At the transition-state theory on r²SCAN+rVV10 level, one Xe atom in GeS2 in non-crystalline form (closest guest–host pair Xe···S at 3.29 Å, in one cell's bottleneck centred 1.48 Å from the nearest atom of the glass without the guest) (remark: not checked against measurements; a learned potential made the glass; the barrier is only a lower bound for its path; the top is approximate, as no saddle converged; uncertain by an order of magnitude or more; a real film may be far more permeable) shows a log10 of the permeability in mol/(m s Pa) (that cell's, dilute gas, 25 °C) of -34.9, a log10 of the permeability in mol/(m s Pa) (that cell's, dilute gas, 200 °C) of -27.3 and a log10 of the permeability in mol/(m s Pa) (that cell's, dilute gas, 400 °C) of -23.4.
According to transition-state theory on rev-vdW-DF2 on r²SCAN+rVV10 geometries, one N2 molecule in TiSi2O6 in non-crystalline form (remark: not checked against measurements; a learned potential made the glass; uncertain by an order of magnitude or more; a real film may be far more permeable) has a log10 of the permeability in mol/(m s Pa) (dilute gas, 25 °C, median over 5 cells) of -36.5, a log10 of the permeability in mol/(m s Pa) (dilute gas, 200 °C, median over 5 cells) of -28.6, a log10 of the permeability in mol/(m s Pa) (dilute gas, 400 °C, median over 5 cells) of -24.6 and a log10 of the permeability in mol/(m s Pa) (dilute gas, 900 °C, median over 5 cells) of -20.4.